Simulation summary

Compound & System & Theory & Remark & Relative contribution of the named vibration to the band [%] \\
\hline
a-InGaZnO$_4$ (6.9 OH/nm²) & band of the twist of SiH2 bonded to N and O (one mode per cell) at the reacting site before the step O-SiH2(NEt2)* + H2O → O-SiH2(OH)* + HNEt2 (earlier: SiH2(NEt2)2 binds at O-H and loses NEt2 as HNEt2), computational cell 1.2 nm² in area & r2SCAN+rVV10 & one small patch, and a learned potential made the glass & 74 \\
β-Si3N4(0001) with 6.0 NH2 and 6.0 NH per nm² & band of the symmetric N-C stretch of CH3 bonded to N (mixed with the rock of CH3 bonded to N; one mode per cell) at the reacting site after the step N-H* + SiMe3(NMe2) → N-SiMe2(NMe2)* + CH4, 1.5 nm² cell & r2SCAN+rVV10 & the product may have lower forms & 60 \\
α-cristobalite SiO$_2$(101) with a single-silanol density of 4.9 nm⁻² & band of the bend of OH bonded to Si (mixed with the Si-O stretch of OH bonded to Si; the 3rd highest in wavenumber of 3 such; one mode per cell) at the reacting site after the step O-H* + SiMe2(NMe2)2 → O-SiMe(NMe2)2* + CH4, computational cell 1.6 nm² in area & r2SCAN+rVV10 & the product may have lower forms & 53 \\
pristine Mo(110) & band of the up-and-down vibration of H bonded to three Mo (mixed with the in-plane vibration of H bonded to three Mo; the higher in wavenumber of 2 such; one mode per cell) at the reacting site after the step SiH3* → SiH2* + H* (earlier: SiH4 dissociates at its bond to H), computational cell 1.1 nm² in area & r2SCAN+rVV10 & the product may have lower forms & 65 \\
(OH + H)/Si(100)-(2×1) with one pair on every dimer and all pairs oriented alike along the row & band of the bend of OH bonded to Si (mixed with the Si-O stretch of OH bonded to Si; motion of the slab's own bonds; the lower in wavenumber of 2 such; one mode per cell) at the reacting site before the step O-H* + O-MoO2Cl* → (O)2MoO2* + HCl (earlier: MoO2Cl2 binds at O-H and loses Cl as HCl), computational cell 1.2 nm² in area & r2SCAN+rVV10 & - & 45 \\
(10$\bar{1}$0) face of AlN whose topmost Al atoms each carry one NH$_2$ and whose topmost N atoms each carry one H & band of the wag of NH2 bonded to Al (mixed with the torsion of NH2 bonded to Al; 5 modes per cell) at the reacting site before the step N-H* + HfCl4 → N-HfCl3* + HCl, computational cell 0.9 nm² in area & r2SCAN+rVV10 & - & 65 \\